Calculated properties

Within r²SCAN0, Be$_2$Cd$_3$Se$_5$ in Imm2 is found to have a computed E$_{gap}$ of 3.06 eV.

Within DFT-PBEsol, Al$_3$Cr$_4$ in I4/mmm is found to have a computed E$_{gap}$ of 0.00 eV.